formula; symmetry; system; functional; remark; result
BN; F-43m; interstitial Cu, charge +1; HSE06; from a small supercell, whose images affect the defect strongly; "on-site force constant of Cu (softest direction) 5.2 eV/Å²; on-site force constant of Cu (intermediate direction) 45.2 eV/Å²; on-site force constant of Cu (stiffest direction) 45.2 eV/Å²"
amorphous phase of In-Ga-Zn-O with 1:3:2 cation stoichiometry; -; "O atom (of a hydroxyl; neighbours Ga at 1.92 Å (which has 5 O), In at 2.18 Å (5 O); H at 0.980 Å; 0.98 Å from the defect) at interstitial H (charge +1; as a hydroxyl; nearest metals Ga at 2.5 Å, In at 2.6 Å, Zn at 2.7 Å, Ga at 2.9 Å and Ga at 3.3 Å)"; r²SCAN; "such values missed their lab check; a learned potential made the glass"; "quadrupole coupling C_Q of ¹⁷O 6.71 MHz; field-gradient asymmetry η 0.79"
amorphous InGaZnO4 of low density (5.53 g/cm³); -; "Ga atom (bonded to 4 O; 3.29 Å from the defect) at interstitial H (charge -1; as H on metal; nearest metals Zn at 1.7 Å, Zn at 1.7 Å, Ga at 3.3 Å, Zn at 3.5 Å and In at 3.7 Å)"; r²SCAN; "not checked against measurements; a learned potential made the glass; usually not the lowest form at this charge; without the cell's charged background, about 0.2 eV higher per unit of positive charge; with the core hole its sign may differ"; "initial-state Ga 1s binding-energy shift (relative to its element's mean in the defect-free film) -0.72 eV; initial-state Ga 1s binding-energy shift (relative to the same atom without the defect) -0.36 eV"
W–Hg pair (neutral atoms, isolated); -; energies in the center-of-mass system, classical scattering by the repulsive branch of the lowest state identified; scalar-relativistic LDA; not checked against measurements; "momentum-transfer cross section (at 100 eV) 5.68 Å²; momentum-transfer cross section (at 300 eV) 3.75 Å²; momentum-transfer cross section (at 1000 eV) 2.24 Å²; momentum-transfer cross section (at 3000 eV) 1.32 Å²"
cluster of 2 Rh atoms on Mo(110); -; putative global minimum, unreacted with the surface; RPBE; the same calculation in r2SCAN+rVV10 missed its lab check; "binding energy per atom against isolated adatoms (positive if bound) 0.00 eV; energy to detach one atom as an isolated adatom 0.00 eV; energy per atom relative to the bulk metal -0.46 eV; binding energy per atom against free atoms (positive if bound) 5.45 eV"
α-Ti; P63/mmc; V_Ti-mediated W_Ti diffusion, path: the lowest for long-range travel within one plane; r²SCAN; "a rival form or path lies close; the same calculation in PBEsol missed its lab check"; "lowest principal value of the saddle's elastic dipole less the ground state's orientation average (positive if it expands the crystal) -5.5 eV; middle principal value of the saddle's elastic dipole less the ground state's orientation average (positive if it expands the crystal) -4.3 eV; highest principal value of the saddle's elastic dipole less the ground state's orientation average (positive if it expands the crystal) 5.3 eV"
an extra Ru atom in amorphous MgSiO3; -; mean over cells' lowest sites; DD-PBE0 on r²SCAN geometries; "not checked against measurements; a learned potential made the glass"; "transition level above valence band (+4/+3) 1.60 eV; transition level above valence band (+3/+2) 3.20 eV; transition level above valence band (+2/+1) 3.73 eV; transition level above valence band (+1/0) 5.43 eV; transition level above valence band (0/-1) 5.44 eV"
Ca–Ge pair (neutral atoms, isolated); -; screened-to-unscreened ratio of the internuclear potential, for the lowest state found; scalar-relativistic r²SCAN; not checked against measurements; "screening function (0.2 Å apart) 0.254; screening function (0.25 Å apart) 0.194; screening function (0.3 Å apart) 0.150; screening function (0.35 Å apart) 0.120; screening function (0.4 Å apart) 0.0982; screening function (0.45 Å apart) 0.0805"
the transition state of the gas-phase ligand exchange Ti(N(CH3)2)3Cp + BH3 → TiH(N(CH3)2)2Cp + BH2N(CH3)2; -; singlet path, step 2 of 2; ωB97X-D3(BJ); -; "magnitude of the imaginary frequency 98 cm-1; Ti-B distance (additional bond between the two reactants) 2.81 Å; Ti-B Mayer bond order (additional bond between the two reactants) 0.25; total Hirshfeld charge on the first reactant's atoms 0.25 e"
perovskite CaTiO3; -; (001) film at -3% biaxial strain, space group Pm, pseudocubic axes a ≤ b; PBEsol; not checked against measurements; "lattice constant a 3.690 Å; lattice constant b 3.690 Å; lattice constant c 3.941 Å; volume per formula unit 53.63 Å³; mean bond angle at the anions that join octahedra 151.9 degrees; largest deviation of a cell angle from 90° 1.0 degrees"
polar orthorhombic (Pca21) Hf0.75Zr0.25O2 with uncompensated vacancies on 1.56% of the O sites; -; stress-free, one quasi-random Hf24Zr8O63 cell; r²SCAN+rVV10; not checked against measurements; calculated band gap (counting any defect levels) 1.8 eV
H–Mg pair (neutral atoms, isolated); -; lowest-energy state found, with respect to the isolated atoms; scalar-relativistic CCSD(T); not checked against measurements; "interaction energy (1.2 Å apart) 1.041 eV; interaction energy (1.3 Å apart) -0.006 eV; interaction energy (1.4 Å apart) -0.670 eV"
gaseous Co(MeCp); -; name: (methylcyclopentadienyl)cobalt; B2GP-PLYP-D3(BJ)//ωB97X-D3(BJ); this method's mean absolute error is over its lab check's limit; adiabatic ionization energy 6.88 eV
gaseous Rh(allyl)2⁺; -; cation of: bis(allyl)rhodium; ωB97M-V//ωB97X-D3(BJ); -; ground-state spin multiplicity 1
Si4O5N2 layer on Si(001); -; Si dangling bond (backed by three Si, a centre of the Pb family) near the interface, 0.9 Å into the Si from interface 1, total charge 0, reaction: Si-H + HF → Si-F + H2; r²SCAN+rVV10; "one path at one site in one model; not checked against measurements"; "energy of the transition state relative to the neutral passivated site alone and HF in the gas 1.65 eV; energy of the final state relative to the neutral passivated site alone and HF in the gas -0.29 eV; reaction energy from separated reactants to separated products -0.80 eV"
zinc-blende SiGe; F-43m; Mg migration by the interstitial mechanism, an ordered alloy, path: the lowest for long-range travel, charge +2; HSE06; not checked against measurements; "migration barrier 0.93 eV; migration volume (positive if pressure raises the barrier) 5.0 Å³; slope of the migration barrier with tensile biaxial strain in the (001) plane -35 meV/%; slope of the migration barrier with tensile strain under uniaxial stress along [110] (minimum over orientations) -38 meV/%; slope of the migration barrier with tensile strain under uniaxial stress along [110] (maximum over orientations) 5 meV/%"
otherwise Cl-saturated Si(001)(2×1); -; reaction Si2H6(g) → SiH3* + SiH3* (dissociative adsorption) at the two atoms of one dimer (bare Si and bare Si), 2.36 nm² supercell; transition-state theory on HSE06-D3(BJ)//r²SCAN+rVV10 with a ωB97M-V cluster correction; r2SCAN+rVV10 missed its lab check on barriers; "log10 of the rate of crossing the barrier in s⁻¹ (from the gas at 1 Torr, per free site, 400 °C) 3.1; log10 of the rate of crossing the barrier in s⁻¹ (from the gas at 1 Torr, per free site, 600 °C) 2.8; log10 of the rate of crossing the barrier in s⁻¹ (from the gas at 1 Torr, per free site, 800 °C) 2.7; log10 of the rate of crossing the barrier in s⁻¹ (from the gas at 1 Torr, per free site, 1000 °C) 2.6; log10 of the rate constant of crossing the barrier in s⁻¹ (from the adsorbed state, 400 °C) 8.6; log10 of the rate constant of crossing the barrier in s⁻¹ (from the adsorbed state, 600 °C) 9.4"
α-Si3N4; -; platinum interstitial (Pt_i); HSE06; "a lower state may be missing; spin-orbit coupling matters here, and is left out; less sure for a partly filled d or f shell; a charge may not be stable; the carriers may be the host's own; the host's gap may be too narrow; this method missed its lab check"; "transition level above valence band (-2/-4) 5.92 eV; transition level below conduction band (-2/-4) 0.21 eV"
polar Pca2₁ Hf0.5Zr0.5O2 containing La on 6.25% of cation sites together with compensating O-site vacancies on 1.56% of O sites; -; unstressed, one Hf15Zr15La2O63 SQS, uniform polarization inversion, SA-type oxygen displacement across the cation planes, Pbcm structure on the path; LDA; not checked against measurements; "switching barrier 134.4 meV per formula unit; energy of the reversed state relative to the start, with the dopants left in place 4.7 meV per formula unit; spontaneous polarization (half the charge switched along c) 65.4 μC/cm²"
OSiO adsorbed on Al-terminated Al3Ti(110); -; -; rev-vdW-DF2; the surface itself rearranges; "shortest bond from adsorbate O to surface Al 1.88 Å; shortest bond from adsorbate Si to surface Ti 2.41 Å; shortest bond from adsorbate Si to surface Al 2.57 Å; longest O-Si bond length within the adsorbate 1.79 Å"
P42/nmc-phase Hf0.5Zr0.5O2 whose cation sites are 6.25% Lu and whose O sites are 1.56% vacant, the vacancies compensating the dopant; -; film constrained in plane to the (111) net of the polar phase, biaxially strained by -2%, own lowest-energy orientation, alloy modeled by one Hf15Zr15Lu2O63 SQS; HSE06 on r²SCAN+rVV10 geometries; "not checked against measurements; the tetragonal cell is distorted, and is tetragonal only on average"; calculated band gap (counting any defect levels) 5.8 eV
HCl on unpassivated, bare Pt(111); -; molecular adsorption, coverage 0.94 nm⁻²; RPA@PBEsol//r²SCAN+rVV10; "not checked against measurements; at best metastable, as a reacted form is lower in r2SCAN+rVV10"; adsorption energy (negative if bound) -0.13 eV
4H-SiC; P63mc; interstitial B, net spin 1 μB at charge +2 and 0 μB at charge +1; HSE06; -; "mass-weighted displacement ΔQ between the charge states (+2/+1) 1.00 amu^½ Å; largest displacement of an atom between the charge states (+2/+1) 0.17 Å"
reaction Mo(N(CH3)2)3(NH2)* → Mo(N(CH3)2)3(NH)* + H* on Mo/N-terminated β-Mo2N(001); -; -; rev-vdW-DF2; this method missed its lab check; activation barrier from the adsorbed reactant 0.89 eV